Calculated properties

With r²SCAN, we obtain for monoclinic CaCdZnP2 (space group P21/m, No. 11) a mass density of 4.49 g/cm3, an E_compound − E_competing phases of 17 meV/atom and a cohesion energy of 3.05 eV/atom. With vdW-DF-cx, we obtain for monoclinic TlIn2Cl3 (space group C2/m, No. 12) a mass density of 5.24 g/cm3. Calculations on tetragonal YZrSb (space group I4/mmm, No. 139) with r²SCAN+rVV10 yield a mass density of 6.64 g/cm3, an E_compound − E_competing phases of 14 meV/atom, a cohesion energy of 5.31 eV/atom and a total density of states (TDOS) at EF of 0.93 per eV per atom. Calculations on Y(NH2)3 (space group P63) with r²SCAN+D3 yield a mass density of 2.15 g/cm3 and an E_compound − E_competing phases of 15 meV/atom.